Simulation summary

When the recoil ejection of H from the surface of p(2×2)-reconstructed Si(100) slab (initially adsorbate-free, tilted dimers) with HF added at an areal density of 5.1 nm⁻² (single trajectory, topmost H bonded to 1 surface Si atom and given 3.707 eV of kinetic energy along the outward normal, 1.18 nm² supercell, T = 0 K) is calculated with r2SCAN molecular dynamics, the local moment μ_H (within atomic spheres, t = 2.14 fs) is 0.00 μ_B, the local moment μ_H (within atomic spheres, t = 4.98 fs) is 0.00 μ_B, the local moment μ_H (within atomic spheres, t = 9.32 fs) is 0.33 μ_B and the local moment μ_H (within atomic spheres, t = 15.59 fs) is 0.36 μ_B.
We ran r2SCAN molecular dynamics on the recoil ejection of H from the surface of H/Cu(111) at a coverage of 4.6 atoms/nm² (0.66 nm² slab at 0 K, outermost H with 3 bonds to substrate Cu, launched at 2.782 eV along the outward normal, single run) and found that its local moment μ_H (within atomic spheres, t = 2.41 fs) is 0.00 μ_B, its local moment μ_H (within atomic spheres, t = 5.31 fs) is 0.00 μ_B, its local moment μ_H (within atomic spheres, t = 9.61 fs) is 0.28 μ_B and its local moment μ_H (within atomic spheres, t = 15.12 fs) is 0.34 μ_B.